r2SCAN+SOC predicts that MgMnSb (space group Pnma) has an orbital moments (spins along a, Mn) of 0.028 μB and an orbital moments (spins along c, Mn) of 0.032 μB.
r2SCAN+SOC predicts that negative charge carriers (e⁻) in 21H-SiC has a highest power factor over relaxation time (with a coefficient of at least 100 microvolt per K, 300 K) of 3.7 ×10¹⁰ W/(m K² s), a highest power factor over relaxation time (with a coefficient of at least 100 microvolt per K, 600 K) of 7.3 ×10¹⁰ W/(m K² s) and a highest power factor over relaxation time (with a coefficient of at least 100 microvolt per K, 900 K) of 31 ×10¹⁰ W/(m K² s).
HSE06+SOC gives holes in C4H5LiO2 (space group C2/c) a Seebeck coefficient at 300 K (doping 1e+21 per cm³) of 64 μV/K.
r2SCAN meta-GGA predicts that the 197Au Mössbauer resonance in monoclinic Pd2Cu2Ag2Au (space group C2/m) has a quadrupole splitting (Au) of -0.93 mm/s, a field gradient Vzz (Au) of -8.75 ×10²¹ V/m² and a field gradient's asymmetry (Au) of 0.13.
r2SCAN with HSE06 band edges gives a Na-on-Ba antisite in rhombohedral NaBa3TaO6 (space group R-3c) (in the growth limit that most favours this defect) a formation energy with Fermi level in mid gap of 0.09 eV.
r2SCAN meta-GGA gives the 197Au Mössbauer resonance in tetragonal NbCuAuZn (space group P4mm) a quadrupole splitting (Au) of -0.75 mm/s, a field gradient Vzz (Au) of -7.07 ×10²¹ V/m² and a field gradient's asymmetry (Au) of 0.00.
r2SCAN+SOC predicts that hexagonal TaCrB4 (space group P6/mmm) has a magnetic anisotropy constant of -1.36 MJ/m³ and a magnetic anisotropy energy of -0.44 meV per magnetic atom.
r2SCAN+rVV10 predicts that triclinic ZnGaAlTeSe3 (space group P1) has a rms displacement along one axis at 0 K (Zn) of 0.049 Å, a rms displacement along one axis at 0 K (Ga) of 0.045 Å, a rms displacement along one axis at 0 K (Al) of 0.052 Å, a rms displacement along one axis at 0 K (Te) of 0.039 Å and a rms displacement along one axis at 0 K (Se) of 0.044 Å.
r2SCAN meta-GGA predicts that orthorhombic InAl4S7 (space group Pmn2_1) has a rms displacement along one axis at 0 K (In) of 0.049 Å, a rms displacement along one axis at 0 K (Al) of 0.053 Å and a rms displacement along one axis at 0 K (S) of 0.056 Å.
r2SCAN meta-GGA predicts that amorphous As19Se47Te34 has a static dielectric constant of 13.280.
r2SCAN meta-GGA gives orthorhombic Al5As3S3 (space group Pmm2) a rms displacement along one axis at 298 K (Al) of 0.095 Å, a rms displacement along one axis at 298 K (As) of 0.088 Å and a rms displacement along one axis at 298 K (S) of 0.104 Å.
r2SCAN+rVV10 with HSE06 band edges predicts that Sm on Cd's site in Cd7ZnTe8 (space group F-43m) (site 24g at 0.0 0.25 0.25, in the growth that favours it most) (remark: further charges may be stable) has a formation energy with Fermi level at valence band top (charge -1) of 3.95 eV.
r2SCAN meta-GGA predicts that the GaP (110)/Yb3Si5 interface has an interface energy of -0.05 J/m².
r2SCAN meta-GGA predicts that tetragonal Hf2Pd2Au2InAl (space group P-4m2) has a quadrupole coupling size (Au) of 56.9 MHz and a highest NQR line (Au) of 29.6 MHz.
r2SCAN meta-GGA predicts that monoclinic PdAu2Sb4 (space group C2/m) has a quadrupole coupling size (Au) of 117 MHz and a highest NQR line (Au) of 61.4 MHz.
r2SCAN meta-GGA gives the 197Au Mössbauer resonance in orthorhombic HfZr2RhAu2Al3 (space group Amm2) a quadrupole splitting (Au) of -1.27 mm/s, a field gradient Vzz (Au) of -11.9 ×10²¹ V/m² and a field gradient's asymmetry (Au) of 0.24.